CaMnO3 (space group Pnma), ion: H, by: interstitial, directions: 1 / a learned potential (on structures that it relaxed and DFT didn't) / hydrogen interstitial migration energy along the most favorable pathway (machine-learning potential): 0.528 eV